| compound | symmetry | system | theory | result |
|---|---|---|---|---|
| PtGa5 | I4/mcm, #140 | - | DFT (r2SCAN) | cell volume per atom 17.1 A^3/atom |
| CoNi4Be8 | I-42m | - | DFT (r2SCAN) | largest site-resolved magnetic moment 1.40 Bohr magnetons; magnetisation μ0M 0.00 T; magnitude of the spin polarization at the Fermi level 0.00 %; FM stabilisation energy against the most favourable competing order -5 meV per magnetic atom |
| Ca3Ta2N4 | P-3m1, #164 | - | DFT-PBEsol | cell volume per atom 13.8 A^3/atom |
| K2Ba4Sn7Sb2O24 | P-1 | temperature: 300 | DFT (r2SCAN) | phonon thermal conductivity κph in the direction where it is highest, from the Boltzmann equation with r2SCAN at room temperature 5.24 W m⁻¹ K⁻¹; direction-averaged phonon thermal conductivity of the isotopically pure crystal at room temperature from the Boltzmann transport equation with r2SCAN 3.54 W m⁻¹ K⁻¹; four-phonon contribution to the total scattering rate of heat-carrying phonons at room temperature (BTE, r2SCAN) 5.2 %; phonon mean free path at which the normalized cumulative κL reaches 0.5 (BTE with r2SCAN, T = 300 K) 35.6 nm; phononic thermal conductivity κph parallel to the crystallographic a axis at room temperature from the BTE at the r2SCAN level 1.85 W m⁻¹ K⁻¹; r2SCAN lattice thermal conductivity κL in the b direction at room temperature from the phonon Boltzmann equation 3.54 W m⁻¹ K⁻¹ |
| Hf2Zr3Pt3 | P63/mcm | - | r2SCAN with the coupling to phonons | electronic heat capacity coefficient γel (r2SCAN functional) 27.14 mJ/(mol K²) |
| BiNi2Au5O12 | Cm, #8 | - | r2SCAN+U | ΔHf -0.43 eV/atom |
| ordered Ga0.5Al0.5Sb | P-4m2, #115 | temperature: 300, bands: hse06, carriers: electrons, doping: 19 | strained cells' stresses (r2SCAN+rVV10) | longitudinal elastic modulus (AMSET input) 101 GPa |
| NaTlSe | F-43m | - | r2SCAN+rVV10 | cell volume per atom 31.3 A^3/atom |